DFT results

| Crystal | Space group | System | Functional | Result |
|---|---|---|---|---|
| MnFePtNi | Pmmm | - | LDA | electronic density of states near the Fermi level (within about 0.4 eV) 0.982 states/eV per atom; maximum site-projected spin moment 2.910 μ_B |
| TaW<sub>3</sub>Mo<sub>4</sub>Ru<sub>4</sub>Pt<sub>4</sub> | No. 71 | (001)-plane biaxial strain: -4.5% | r2SCAN+SOC | electronic density of states near the Fermi level (within about 0.4 eV) 0.650 states/eV per atom |
| Zr<sub>3</sub>Ti<sub>2</sub>Si<sub>3</sub> | No. 63 | (100)-plane biaxial strain: +0.5% | GGA-PBEsol | electronic density of states near the Fermi level (within about 0.4 eV) 0.881 states/eV per atom; energy difference ΔE with respect to the unstrained lattice 0.366 meV atom⁻¹; average of the two in-plane principal stresses (tension taken as positive) 0.704 GPa |
| Ba<sub>8</sub>Cu<sub>3</sub>Au<sub>3</sub>Zn<sub>2</sub> | No. 42 | Fmm2 chemical order, 25% hetero-pairs | HSE | electronic density of states near the Fermi level (within about 0.4 eV) 0.617 states/eV per atom |
| GaAs<sub>5</sub> | No. 9 | under an applied pressure of 2 GPa | r2SCAN-L | electronic density of states near the Fermi level (within about 0.4 eV) 0.300 states/eV per atom |
| Mg<sub>2</sub>GdAu | No. 139 | - | HSEsol | electronic density of states near the Fermi level (within about 0.4 eV) 0.268 states/eV per atom; Voigt–Reuss–Hill shear modulus 32.82 GPa; isotropic Young's modulus in the Voigt–Reuss–Hill (VRH) scheme 84.73 GPa; highest Γ-point phonon frequency of the simulation cell 270.8 cm⁻¹; maximum site-projected spin moment 7.295 μ_B; Poisson's ratio (Voigt–Reuss–Hill average) 0.291 |
| Mo<sub>16</sub>AgAu | No. 12 | +0.8% strain applied along the [100] axis | GGA-PBEsol | electronic density of states near the Fermi level (within about 0.4 eV) 0.861 states/eV per atom; energy difference ΔE with respect to the unstrained lattice 0.292 meV atom⁻¹; σ (uniaxial, tension positive) 0.808 GPa |
| Pd<sub>3</sub>NiAu<sub>2</sub> | No. 123 | magnetic moments reversed on every other (001) plane | PBEsol+SOC | electronic density of states near the Fermi level (within about 0.4 eV) 1.019 states/eV per atom; maximum site-projected spin moment 0.810 μ_B; maximum absolute m<sub>orb</sub> over all atomic sites 0.096 μ_B; total energy relative to the FM-initialised calculation 0.77 meV per Ni atom |
| Zr2SSe3 | Pmm2 | - | vdW-DF-C09 | electronic density of states near the Fermi level (within about 0.4 eV) 0.437 states/eV per atom |
| Al7P2As3Bi2 | R3m | +0.8% biaxial strain in the (0001) plane | GGA-PBEsol | electronic density of states near the Fermi level (within about 0.4 eV) 0.088 states/eV per atom; energy difference ΔE with respect to the unstrained lattice 1.217 meV atom⁻¹; average of the two in-plane principal stresses (tension taken as positive) 1.021 GPa |
| CoAuAgSn<sub>2</sub> | No. 156 | ferromagnetic order | LDA | electronic density of states near the Fermi level (within about 0.4 eV) 0.465 states/eV per atom; maximum site-projected spin moment 0.000 μ_B |
| PdAuAl2 | P4/mmm | - | GGA-PBEsol | electronic density of states near the Fermi level (within about 0.4 eV) 0.242 states/eV per atom; total energy with respect to the P-3m1 structure -107.2 meV atom⁻¹ |